Calculated properties

compound & space group & case & lab value & theory & result \\
\hline
Ti$_{3}$VAl$_{2}$C$_{2}$ & P3m1, no. 156 & +1% equibiaxial strain in (0001) & - & DFT-r2SCAN & energy relative to the unstrained cell 2.577 meV/atom; mean in-plane stress, positive in tension 3.148 GPa \\
InAlN$_{2}$ & I-42d, no. 122 & - & Al0.5In0.5N (alloy, wurtzite, P63mc): optical gap 2.56 eV (film, sputtered on sapphire, degenerate n-type 10^20-10^21 cm-3, Burstein-Moss shifted) & DFT (LDA) & calculated band gap 1.45 eV \\